Calculated properties

* reaction Ru(CH2CHCHCH2)(PhEt)* → Ru(cyclo[C(CH2CH2)CHCHCHCHCH])(CH2CHCHCH2)* + H* on Ru(10-15) precovered with 1.2 PhEt per nm², 1.69 nm² cell, PhEt: ethylbenzene: r2SCAN+rVV10//rev-vdW-DF2 (remark: the same calculation in rev-vdW-DF2 missed its lab check on clean surfaces' barriers; the barrier may be too high, as the path starts above the reactants' lowest state; it binds differently on the clean surface) energy of the transition state less that on the clean surface, both relative to the gas -0.17 eV